First-principles data

crystal	space group	case	functional	remark	result	lab value
hexagonal Nb5C6	P63/mcm, hexagonal	-	SevenNet-l3i5 (machine-learned potential)	-	softest optical mode frequency at q = 0 (negative if unstable) 118.8 cm⁻¹	-
cubic Ag3Au	Pm-3m, cubic	lattice fixed to that of Ag3In	optB88-vdW	-	softest optical mode frequency at q = 0 (negative if unstable) 83.59 cm⁻¹	-
rock-salt LiCl	Fm-3m	+1.5% biaxial strain in the (110) plane	r²SCAN	-	softest optical mode frequency at q = 0 (negative if unstable) 158.3 cm⁻¹; direction-averaged optical dielectric constant 2.799; directionally averaged long-wavelength refractive index 1.673	unstrained LiCl (Fm-3m): electronic permittivity = 2.75; unstrained LiCl (NaCl type, Fm-3m): refractive index = 1.662 (at 589 nm, 291 K)
hexagonal B2NP	P-6m2, hexagonal	-	GFN1-xTB (tight binding)	doubtful: it relaxed to a cell whose proportions differ from the given one's by over 8%	softest optical mode frequency at q = 0 (negative if unstable) -473.7 cm⁻¹	-
B1 ScS	-	+2% (001) biaxial strain, out-of-plane dimension fixed	MACE-MPA-0 (machine-learned potential)	-	softest optical mode frequency at q = 0 (negative if unstable) 234.7 cm⁻¹	-
zinc-blende AlAs	F-43m, cubic	sheared by +4.5% between the [001] and [110] axes	GGA-PBE	-	softest optical mode frequency at q = 0 (negative if unstable) 339.3 cm⁻¹; direction-averaged optical dielectric constant 9.598	unstrained AlAs (F-43m): electronic permittivity = 8.16 (300 K)
MoSe2	-	freestanding sheet, in-plane uniaxial ε = +1%, ⊥ shortest lattice translation	PET-OMAD-S (machine-learned potential)	-	softest optical mode frequency at q = 0 (negative if unstable) 161.7 cm⁻¹	-
L10 VIr	-	-	GGA-PBEsol	-	softest optical mode frequency at q = 0 (negative if unstable) 179.2 cm⁻¹	-
orthorhombic La3FeAl2O9	Cmmm, orthorhombic	-	MACE-MPA-0 (machine-learned potential)	-	softest optical mode frequency at q = 0 (negative if unstable) 24.93 cm⁻¹	-
rhombohedral Na3AsS3	R3c, rhombohedral	-	PET-MAD-S 1.6 (machine-learned potential)	-	softest optical mode frequency at q = 0 (negative if unstable) 73.64 cm⁻¹	-
rock-salt TiC	-	+1.5% (001) biaxial strain, out-of-plane dimension fixed	GGA-PBEsol	-	softest optical mode frequency at q = 0 (negative if unstable) 498.9 cm⁻¹	-
rhombohedral Al2TeSe	R3m, rhombohedral	-	PBE+D3(BJ)	-	softest optical mode frequency at q = 0 (negative if unstable) 54.41 cm⁻¹	-
orthorhombic TaNbMo2	Cmm2, orthorhombic	-	GGA-PBEsol	-	softest optical mode frequency at q = 0 (negative if unstable) 97.42 cm⁻¹	-
tetragonal SrCaTi2O6	I-42m, tetragonal	(001) biaxial strain, ε = -2.4%	GGA-PBEsol	-	softest optical mode frequency at q = 0 (negative if unstable) -87.61 cm⁻¹; direction-averaged optical dielectric constant 6.297; directionally averaged long-wavelength refractive index 2.509; linear birefringence (e-ray index minus o-ray index) -0.030	-
rhombohedral LaAlH6	R-3m, rhombohedral	(0001) biaxial strain, ε = +1%	MACE-MPA-0+D3(BJ) (machine-learned potential)	-	softest optical mode frequency at q = 0 (negative if unstable) -251.1 cm⁻¹	-
TiHf2NbO8	C2/m	-	PET-OMat-S (machine-learned potential)	-	softest optical mode frequency at q = 0 (negative if unstable) 37.00 cm⁻¹	-